Calculated properties

Within r2SCAN+U, orthorhombic Ba2MoO4 (Immm, No. 71) is found to have an average Bader charge of Ba of 1.54 e, an average Bader charge of Mo of 2.27 e and an average Bader charge of O of -1.34 e.

HfRhIrPt (Pmmm) was studied in r2SCAN meta-GGA, where its average Bader charge of Hf equals 1.89 e, its average Bader charge of Rh equals -0.37 e, its average Bader charge of Ir equals -0.72 e and its average Bader charge of Pt equals -0.81 e.

trigonal La3As2Se (P-3m1, No. 164) was studied in r2SCAN+rVV10, where its average Bader charge of La equals 1.64 e, its average Bader charge of As equals -1.75 e and its average Bader charge of Se equals -1.42 e.

Within r2SCAN meta-GGA, tetragonal Rb3Ca2F7 (I4/mmm, No. 139) is found to have an average Bader charge of Rb of 0.90 e, an average Bader charge of Ca of 1.65 e and an average Bader charge of F of -0.86 e.

tetragonal HoMn12 (I-4m2, No. 119) was studied in r2SCAN meta-GGA, where its average Bader charge of Ho equals 1.54 e and its average Bader charge of Mn equals -0.13 e.

ScSb (Pm-3m) was studied in r2SCAN meta-GGA, where its average Bader charge of Sc equals 1.48 e and its average Bader charge of Sb equals -1.48 e.

tetragonal YRh4ZnIn2 (P4/mmm, No. 123) was studied in r2SCAN meta-GGA, where its average Bader charge of Y equals 1.64 e, its average Bader charge of Rh equals -0.77 e, its average Bader charge of Zn equals 0.43 e and its average Bader charge of In equals 0.51 e.

Cu2MgO4 (Imma) was studied in r2SCAN meta-GGA, where its average Bader charge of Cu equals 1.34 e, its average Bader charge of Mg equals 1.75 e and its average Bader charge of O equals -1.11 e.